Computed values

formula; space group; theory; formation energy from the elements [eV/atom]
monoclinic Ag₂HgS₃SeSi; Cm; r²SCAN+D3(BJ)-ATM; -0.43